First-principles data

Calculations on P at the Σ7 (0001) twist grain boundary in hcp Ru (one solute atom per 1.33 nm²) with DFT-PBEsol (remark: the same calculation in r2SCAN missed its lab check) yield an E_seg at the most favorable segregation site, relative to a substitutional site in bulk Ru (negative if bound) of -1.08 eV.